We ran vdW-DF-cx on P_S (next to 3 Sn) in Sn2PtS4Se2 in P-3m1, No. 164 (1 in 16) (remark: doubtful) and found that its total spin magnetic moment of the cell is 0.333 Bohr magnetons and its largest on-site spin moment is 0.047 Bohr magnetons.
We ran r²SCAN+rVV10 on Mn substituting for W in ThWB4 in Cmmm (1 in 4) (remark: doubtful: it includes the strain energy of another functional's geometry) and found that its energy of substitution is 0.00 eV.
We ran GGA-PBE on Mg3Si2GeN6 in P31m, No. 157 and found that its cell volume per atom is 11.7 Å³/atom.
We ran HSE06@PBE on Zr2SiGeO8 in I-4, No. 82 and found that its computed bandgap is 6.20 eV.
When the (0001) surface of Sc2O3 in R-3c (9.4 Å film) is calculated with GGA-PBEsol, the nearest-neighbor distance averaged over all atoms is 2.017 Å, the film thickness t from the outermost nuclear positions is 7.020 Å and the shortest interatomic distance is 1.940 Å.
When Ta2Se4S in Cm, No. 8 is calculated with vdW-DF-cx, the heat of formation is -0.72 eV atom⁻¹.
We ran GGA-PBE on the (010) facet of HfTiO4 in Pc, No. 7 (4.7 Å film) and found that its E_vac − E_CBM is 3.96 eV.
We ran PET-OMat-S (machine-learned potential) on Fe_Rh in CuAl2-type Zr2Rh (1 in 8) and found that its energy of substitution is 1.18 eV.
We ran LDA on the (110) facet of MoSi2-type Hf2Cu (11.0 Å film) and found that its computed bandgap is 0.00 eV.
We ran GGA-PBEsol on Mg6S4TeSe in P3 and found that its cell volume per atom is 24.6 Å³/atom.
We ran r²SCAN on the (110) facet of GaP (3.9 Å film) and found that its E_vac − E_CBM is 3.67 eV. As measured, it has an electron affinity of 3.45 eV (single crystal, (110) face, cleaved surface, approximate preliminary value, photoemission).
When N substituting for O (site 1 of 2) in KTaO3 in P4/mmm (under -1% of biaxial strain in the (001) plane, 1 in 18) is calculated with GGA-PBE, the total spin magnetic moment of the cell is 1 Bohr magnetons and the largest on-site spin moment is 0.448 Bohr magnetons.